Calculations on La$_2$YbRh$_2$ (space group Cmmm) with r²SCAN yield a volume of 26.6 Å³ per atom.
With r²SCAN, we obtain for Hg$_3$Ga (space group Pm$\bar{3}$m) a volume of 24.0 Å³ per atom.
Calculations on MgGaCl$_3$ (space group R3m) with at 0 K, r²SCAN+rVV10 yield a largest clamped Pockels coefficient r of 16.22 pm/V, a clamped n³r in the best direction of 103.4 pm/V and a largest clamped n³r over the permittivity along the field of 6.24 pm/V.
Calculations on ordered PtAs$_{1.5}$P$_{0.5}$ (space group R$\bar{3}$) with r²SCAN yield a density of 10.23 g/cm³, an energy above competing phases of 29 meV/atom and a cohesive energy of 4.51 eV/atom.
Calculations on PbLaO2Cl (space group I4mm) with HSE06 yield a computed least direct gap of 4.38 eV.
With an optimally tuned hybrid (PBE-based, with a spin-orbit correction), we obtain for Ba$_6$CdSn$_3$Nb$_2$O$_{18}$ (space group I4/m) a computed excess of the least direct gap over the band gap, by the optimally tuned hybrid of 0.00 eV.
Calculations on Ca$_4$PtO$_6$ (space group R$\bar{3}$c) with r²SCAN yield an energy of formation of -2.58 eV per atom.
With r²SCAN, we obtain for Hf2ZrGeO8 (space group I-42m) a volume of 10.9 Å³ per atom.
Calculations on CdI$_3$ (space group Pmmn) with r²SCAN+D4 yield a width of the clear window above the lowest plasmon of 1.53 eV, a width of the hyperbolic range of photon energy of 1.81 eV, a chroma C* of 56, a lightness L* of 50, a redness a* of 47 and a yellowness b* of 30.
With r²SCAN, we obtain for NiAs-type PtBi (space group P63/mmc) a density of 14.58 g/cm³, an energy above competing phases of -71 meV/atom, a cohesive energy of 4.26 eV/atom and a states at Fermi level of 0.44 per eV per atom.
Calculations on SrLaBr$_5$ (space group P6$_3$/m) with r²SCAN yield an electronic permittivity by r2SCAN of 3.80.
Calculations on H$_3$PO$_2$ (space group Cmc2$_1$) with r²SCAN+rVV10, at 0 K, by one route yield a spontaneous polarisation of 15.6 μC/cm².
Calculations on Sc$_6$CrO$_{12}$ (space group R$\bar{3}$) with HSE06 yield a computed band gap of 1.93 eV.
Calculations on KHoTi$_2$O$_6$ (space group Pbcm) with HSE06 (remark: 4f levels left out) yield a computed band gap of 4.19 eV.
Calculations on K$_2$GeTe$_3$ (space group C2/m) with r²SCAN+rVV10 yield an energy of formation of -0.72 eV per atom.
With r²SCAN+rVV10, we obtain for Na2PtH6 (space group Fm-3m) a net moment of 0.00 μB per atom.
With r²SCAN+rVV10, we obtain for CsHgBr3 (space group Pmm2) a density of 5.46 g/cm³, an energy above competing phases of 7 meV/atom and a cohesive energy of 2.37 eV/atom.
With rev-vdW-DF2, we obtain for SnCl$_4$ (space group P$\bar{4}$3m) a density of 2.83 g/cm³ and an energy above competing phases of 9 meV/atom.
Calculations on SrAu$_2$GeSe$_4$ (space group I222) with r²SCAN+rVV10 yield an energy of formation of -0.71 eV per atom.
Calculations on Ti$_2$TaMo$_2$S$_2$ (space group I4/mmm) with r²SCAN yield a volume of 16.7 Å³ per atom.
Calculations on PtZn$_2$ (space group P4/mmm) with PBEsol yield a resistivity at 300 K of a square wire 8 nm wide of 13.5 μΩ cm.
With a fit to the RPA's screening (on r²SCAN's bands), we obtain for BiSBr (space group Pnma) an inverse range of the screening of 1.24 Å⁻¹.
With r²SCAN, we obtain for LaSnO2Cl (space group I4mm) a volume of 19.6 Å³ per atom.
With r²SCAN+rVV10, we obtain for Cs2HgTiF6 (space group Fm-3m) a density of 4.89 g/cm³, an energy above competing phases of 106 meV/atom and a cohesive energy of 4.39 eV/atom.
With r²SCAN+rVV10, we obtain for Ra4PtSe3 (space group P4/mmm) a lowest optical vibration of 27 cm⁻¹ and a highest vibration at Γ, with the longitudinal shift of 151 cm⁻¹.
With r²SCAN, we obtain for BaCu$_6$As$_2$ (space group P4/mmm) a share of sunlight that a flat surface absorbs of 48 %, a plasmonic quality −ε1/ε2 at 555 nm of 0.01, a reflectance at 555 nm of 48 %, a transmittance of daylight through a film 10 nm thick of 35 %, a contrast of the reflectance between polarisations at 555 nm of 18 points and a ratio of the second-greatest to the greatest of the three principal plasma energies of 1.
Calculations on NdTiNbO$_6$ (space group Pna2$_1$) with r²SCAN yield a density of 5.72 g/cm³ and an energy above competing phases of 1 meV/atom.
With r²SCAN, of the electrons alone, we obtain for Mg$_3$BN$_3$ (space group P4/mmm) a birefringence of 0.199 and a refractive index of 2.161.
Calculations on InNb6Se2S6 (space group P-3) with r²SCAN+rVV10, from the Fermi surface yield a mean plasma frequency of 2.49 eV.
With HSE06, we obtain for YThS$_4$Br (space group Pmm2) a computed least direct gap of 3.04 eV.
With HSE06, we obtain for S$_2$I$_2$ (space group C2) a computed least direct gap of 2.54 eV.
With HSE06, we obtain for Na$_2$LiAlF$_6$ (space group R3) a computed least direct gap of 9.89 eV.